DFT results

BaSr2BiI3 (P3121)
functional: an optimally tuned hybrid with spin-orbit coupling
calculated E_g: 1.77 eV

HgAu7TcSb7F48 (P-1)
functional: r2SCAN+rVV10
remark: the magnetic order is undecided
largest local moment: 1.67 Bohr magnetons
saturation magnetisation μ_0M_s: 0.04 T
lowest energy among non-FM spin configurations, referenced to FM: 0.0 meV per magnetic atom

Ca6Ga2As2Se5 (P6_3/mmc)
functional: r2SCAN+rVV10
formation enthalpy: -1.80 eV per atom

Ti2BiO (I4/mmm)
functional: r2SCAN
magnetization M: 0.18 μB per atom

NaLi3TiTeSe3 (Pnma)
functional: evGW0 from r2SCAN
E_g^dir (evGW₀): 3.90 eV

DyNi4Si (Cmmm)
functional: r2SCAN
formation enthalpy: -0.61 eV per atom

LiCuSi2B12 (C2/m), (110) surface
functional: r2SCAN
surface energy σ: 2.19 J m⁻²

Rb2Zn3S4 (Ibam), substitutional phosphorus impurity at the sulfur site (PS)
functional: the study of a defect (r2SCAN+rVV10, against HSE06's band edges)
defect formation energy for a midgap Fermi level, minimized over the allowed atomic chemical potentials: 0.83 eV

CrRu11AlGe11 (P3)
functional: r2SCAN
ρ: 9.66 g/cm³
energy relative to competing phases: 51 meV/atom
cohesive energy: 5.24 eV per atom

Hf7AsO16 (P1)
functional: r2SCAN
mean atomic volume: 11.2 Å³ per atom

CdMn3Si2O8 (Pmn2_1)
functional: r2SCAN+U
bulk modulus B: 126 GPa

Ac4AsP3 (Pm-3m), (110) surface
functional: r2SCAN
surface energy σ: 0.93 J m⁻²